Calculated properties

Hf2ZrSiO8 [Pmm2] by GGA-PBE => mass density 7.687 g/cm³, average nearest-neighbor distance 1.985 angstrom, cell parameter a 3.475 angstrom, unit cell dimension b 3.507 angstrom, lattice parameter c 10.71 angstrom, mean Si-site bond distance (CN = 4) 1.913 angstrom
trigonal platinum disulphide (PtS2) [P-3m1, no. 164], biaxially strained by +1% in the (0001) plane by MACE-MPA-0+D3(BJ) (machine-learned potential) => energy difference ΔE with respect to the unstrained lattice 2.317 meV/atom, mean in-plane stress (negative in compression) 2.058 GPa
tetragonal Sr2CaTi3O9 [P4/mmm, no. 123], under 4.5 GPa by GGA-PBEsol => cell volume per atom 11.4 Å³ per atom
Ta2Ti2CN3 [Pmm2], on the lattice of Hf2Ti2CN3 by GGA-PBE => theoretical bandgap energy 0.00 eV